Computed values

| Formula | Functional | Energy relative to the starting structure [eV] |
|---|---|---|
| HfO2: monoclinic HfO2 with 2 Ta added, and 2 Hf and 1 O removed, in charge state +2, structure 68bcdd | PBEsol | -0.02 |
| Si: the Si(001) surface with 2 O and 4 H added, and 2 Si removed, structure ef62c2 | r2SCAN | -6.44 |